We ran DFT (r2SCAN) on Bi1 Cu1 Sn1 [R-3m] (P = 3 GPa) and found that its cell length a is 4.389 Å, its unit-cell parameter c is 25.23 Å, its density ρ is 9.262 g/cm^3, its mean nearest-neighbour (NN) spacing is 2.719 Å, its shortest Sn–neighbor distance in the first coordination shell is 2.667 Å and its first-shell Sn bond distance (max.) is 2.784 Å.
We ran PBEsol+SOC on Cu1 Zn5 [P4/mmm] and found that its calculated band gap is 0.0 eV.